DFT results

A complex of a Ga dopant on a Zr site and a Hf dopant on a Zr site in monoclinic ZrO2 (charge 0, spin 1/2, about C1 symmetry, nucleus: Zr with 7 O at 2.03 to 2.28 Å, 2.28 Å from the atom with the most spin) was studied in DFT-HSE06 (remark: a lower, rearranged state exists; the sign means little, as η is near 1), where its ⁹¹Zr quadrupole coupling constant C_Q equals -27.8 MHz and its EFG asymmetry parameter η equals 0.91.